DFT results

Task: estimate the r2SCAN result for Ca₂Sc₂O₅ (space group Cmcm).
Answer: modulus of elasticity in shear 77 GPa and modulus of elasticity 198 GPa

Task: estimate the HSE06 result for seifertite (SiO₂).
Answer: calculated energy band gap 7.86 eV
In experiments on SiO2 (quartz, P3121), the band gap is 9.0 eV (approximate).

Q: What does r2SCAN give for CuRh(SO4)2 (space group C2/m)?
A: The B0 is 64 GPa.

Q: What does r2SCAN give for a MnFe(102) slab (space group P4/nmm)?
A: The workfunction is 4.37 eV.